{"formula": "tetragonal Al5HfRh2", "sg": "I4/mmm", "case": "neutral native aluminum interstitial (Al(i)), 40 atoms/cell", "xc": "r2SCAN meta-GGA", "DOS near EF (about ±0.4 eV) [states/eV per atom]": 0.312}
{"formula": "K4InBr4Cl", "sg": "I4/m", "xc": "PET-OMAD-S (machine-learned potential)", "E_f [eV atom⁻¹]": -1.6}
{"formula": "Sc4FeCo3", "sg": "I4/mmm", "case": "Ga substituting for Co (site 1 of 2), 1 in 12", "xc": "r2SCAN meta-GGA", "a-axis lattice constant [Å]": 4.401, "cell parameter along the c axis [Å]": 12.47, "average distance from the dopant site to its 8 nearest neighbors [Å]": 2.758, "relative change in volume per atom [%]": 1.720}
{"formula": "ZrAl2Si", "sg": "I4/mmm", "case": "(100) surface, 5.7 Å film", "xc": "DFT (PBEsol)", "surface energy per unit area [J/m2]": 1.8}
{"formula": "monoclinic AsB7P4Sb2", "sg": "Cm", "case": "neutral boron vacancy (V(B)) (site 7 of 7), 42-atom cell, chemical potentials of the pure elements", "xc": "r2SCAN meta-GGA", "E_f [eV]": 2.0}
{"formula": "triclinic AsBa2GaSn", "sg": "P-1", "case": "neutral tin antisite on the arsenic site (Sn(As)), 30 atoms/cell", "xc": "DFT (PBEsol)", "remark": "doubtful: the moment doesn't fit the electron count, so bands are partly filled on this k-mesh", "total spin magnetic moment of the cell [μB]": 0.833, "max. atomic spin moment ms [μB]": 0.125}
{"formula": "Lu3InS6", "sg": "R-3", "xc": "r2SCAN meta-GGA", "E_f [eV atom⁻¹]": -1.9}
{"formula": "Ca2ScSbO6", "sg": "P21/c", "case": "(010) surface, 11.3 Å film", "xc": "MACE-MPA-0+D3(BJ) (machine-learned potential)", "surface energy per unit area [J/m2]": 1.7}
{"formula": "monoclinic CoS4Zr2(010) surface", "sg": "Cm", "case": "thickness t = 8.9 Å", "xc": "PBEsol+DMFT", "largest persistent d-electron local moment in the paramagnet [μB]": 1.578, "largest instantaneous d-shell magnetic moment [μB]": 1.818}
{"formula": "cubic BNb2Ru6(111) surface", "sg": "Fm-3m", "case": "thickness t = 9.1 Å", "xc": "r2SCAN+D3(BJ)-ATM", "vacuum work function [eV]": 5.0}
{"formula": "monoclinic Ge6S3SeTe2", "sg": "Pm", "case": "neutral tellurium antisite on the selenium site (Te(Se)), 48 atoms/cell", "xc": "HISS+SOC", "calculated largest eigenvalue gap in the neighborhood of the Fermi level [eV]": 0.766, "calculated energy gap between occupied and unoccupied states [eV]": 0.766}
{"formula": "cubic Ag2AlY", "sg": "Fm-3m", "xc": "r2SCAN meta-GGA", "E_f [eV atom⁻¹]": -0.3}
{"formula": "monoclinic CoCu3Ni4", "sg": "P2/m", "case": "neutral nickel vacancy (V(Ni)) (next to 8 Cu and 4 Ni), 32 atoms/cell", "xc": "HSE06 hybrid DFT", "remark": "doubtful: the run may have ended in a false, metastable or unconverged electronic or spin state", "DOS near EF (about ±0.4 eV) [states/eV per atom]": 0.283, "DOS spin polarization near EF [%]": -21.22, "total spin magnetic moment of the cell [μB]": 19.7, "max. atomic spin moment ms [μB]": 2.173}
{"formula": "Ti3VRu8Ni4", "sg": "I4/mmm", "xc": "r2SCAN meta-GGA", "density ρ [g/cm^3]": 9.894, "average nearest-neighbor distance [Å]": 2.591, "a-axis lattice constant [Å]": 7.552, "cell parameter along the c axis [Å]": 7.286, "average distance between V and its 12 nearest neighbours [Å]": 2.611, "average distance between Ti and its 12 nearest neighbours [Å]": 2.648}
{"formula": "tetragonal CuFePdPt", "sg": "I-4m2", "case": "silver dopant on a palladium site (Ag(Pd)), 1 of 8 replaced", "xc": "r2SCAN meta-GGA", "a-axis lattice constant [Å]": 3.949, "cell parameter along the c axis [Å]": 7.002, "average distance from the dopant site to its 12 nearest neighbors [Å]": 2.711, "relative change in volume per atom [%]": 0.477}
{"formula": "triclinic CuNbO3(010) surface", "sg": "P-1", "case": "thickness t = 9.0 Å", "xc": "r2SCAN+D3(BJ)-ATM", "surface energy per unit area [J/m2]": 0.9}